Simulation summary

crystal & system & theory & length of the newly formed Ge–H bond in the product [angstrom] \\
\hline
(111)-oriented germanium in which every top surface atom carries one H atom & etch step (*Ge)GeF3 + H2O(g) → *GeH + GeF3(OH)(g) (H2O breaking the last Ge-Ge back bond), supercell cross-section 1.25 nm² & r2SCAN+rVV10 & 1.54 \\